{"formula": "LiTaPtHg", "sg": "F-43m", "xc": "DFT-PBEsol", "remark": "without LO-TO splitting", "maximum zone-center phonon frequency (no LO-TO splitting) [cm⁻¹]": 390}
{"formula": "PtAg2Cu3", "sg": "P2/m", "case": "on the lattice of NiAg2Cu3", "xc": "DFT-PBEsol", "remark": "without LO-TO splitting", "maximum zone-center phonon frequency (no LO-TO splitting) [cm⁻¹]": 265}
{"formula": "BaSnN2", "sg": "P4/nmm", "case": "on the lattice of BaTiN2", "xc": "DFT-r2SCAN", "remark": "without LO-TO splitting", "maximum zone-center phonon frequency (no LO-TO splitting) [cm⁻¹]": 718}
{"formula": "TiAuAl", "sg": "P-62m", "xc": "MACE-MPA-0 (machine-learned potential)", "remark": "without LO-TO splitting", "maximum zone-center phonon frequency (no LO-TO splitting) [cm⁻¹]": 288}
{"formula": "Ar", "sg": "P63/mmc", "case": "at 3 GPa", "xc": "optB86b-vdW", "remark": "without LO-TO splitting", "maximum zone-center phonon frequency (no LO-TO splitting) [cm⁻¹]": 150}
{"formula": "ordered Mg1.5Zn0.5SiO4", "sg": "P-3m1", "xc": "PET-OMat-S+D3(BJ) (machine-learned potential)", "remark": "without LO-TO splitting", "maximum zone-center phonon frequency (no LO-TO splitting) [cm⁻¹]": 965}
{"formula": "BaVPO6", "sg": "P312", "case": "constrained to the BaVAsO6 lattice", "xc": "DFT-PBEsol", "remark": "without LO-TO splitting", "maximum zone-center phonon frequency (no LO-TO splitting) [cm⁻¹]": 736}
{"formula": "Fr2ZnF5", "sg": "P4/mmm", "xc": "DFT-HSE06", "remark": "without LO-TO splitting", "maximum zone-center phonon frequency (no LO-TO splitting) [cm⁻¹]": 467}
{"formula": "Fe2CoIr6", "sg": "P-31m", "case": "ε_biax = +4.5% in the (0001) plane, all other strains zero", "xc": "DFT-r2SCAN", "remark": "without LO-TO splitting", "maximum zone-center phonon frequency (no LO-TO splitting) [cm⁻¹]": 259}
{"formula": "Ti2Mn3Fe", "sg": "R-3m", "xc": "DFT-r2SCAN", "remark": "doubtful; without LO-TO splitting", "maximum zone-center phonon frequency (no LO-TO splitting) [cm⁻¹]": 398}
{"formula": "ordered CaCuAs0.5Sb0.5", "sg": "P-6m2", "xc": "DFT (LDA)", "remark": "without LO-TO splitting", "maximum zone-center phonon frequency (no LO-TO splitting) [cm⁻¹]": 253}
{"formula": "ordered Cd0.125Hg0.5Zn0.375Se", "sg": "R3m", "xc": "DFT-PBEsol", "remark": "without LO-TO splitting", "maximum zone-center phonon frequency (no LO-TO splitting) [cm⁻¹]": 221}